DFT results

1. the first transition state in the aqueous oxidation of the Al-Sb bond of Al(OH)2(H2O)-SbH2 (a cluster model of AlSb) by H2O2, 3 further explicit waters, etchant at 1 mol/L, multistep oxidation; at this point: Al-O forms: ωB97M-V/SMD//B3LYP-D4 Al–Sb(leaving group) Wiberg bond index 0.88, IAO partial charge of the central Al 1.23 e, partial charge on the leaving antimony from intrinsic atomic orbital analysis -0.07 e, bond order (Wiberg) of the nascent Al–O bond 0.09